DFT results

hybrid DFT (HSE06) gives O-vacancy defect near the interface of an amorphous ZrO₂ film on amorphous Al₂O₃ (z = 5.4 Å into a-ZrO₂ (z = 0 at interface 1), bonding neighbors: 3 Zr) (remark: one site in one model; the glass itself may hold the carrier; a lower structure may be missing; this method missed its lab check) a transition level above valence band of amorphous ZrO2 (+2/0) of 4.11 eV, a transition level below conduction band of amorphous ZrO2 (+2/0) of 0.95 eV, a transition level above valence band of amorphous Al2O3 (+2/0) of 4.14 eV and a transition level below conduction band of amorphous Al2O3 (+2/0) of 1.30 eV.